{"compound": "Ru(0001) surface with a 1/4 ML p(2×2) oxygen adlayer in hcp hollow sites", "system": "surface Ru atom (bonded to 9 Ru, and to O and C of the adsorbate; 1.2 Å below the adsorbate-free surface's top heavy atom; one of 2 alike) beside reacted Cr(CO)6 (split into C5CrO5 (on Ru) and CO (on Ru)), adsorbate coverage of 0.99 per nm²", "method": "r²SCAN on r²SCAN+rVV10 geometries", "remark": "other products may be lower", "Bader charge on Ru in the ground state [e]": 0.19, "Bader charge of Ru with the core hole (hole charge included) [e]": -0.12}